| Crystal | Case | Method | Remark | Band position (harmonic approximation) [cm^-1] |
|---|---|---|---|---|
| α-cristobalite SiO<sub>2</sub>(101) with a single-silanol density of 4.9 nm⁻² | band of the O-H stretch of weakly hydrogen-bonded OH bonded to Si (one mode per cell) at the reacting site before the step Zn-O-H* + Hf(NMe2)4 → Zn-O-Hf(NMe2)3* + HNMe2 (earlier: ZnMe2 binds at O-H and loses Me as CH4, then H2O replaces the grafted group's Me with OH, releasing CH4), slab model with a cell area of 1.6 nm² | PBEsol | such values missed their lab check in r2SCAN+rVV10 | 3494 |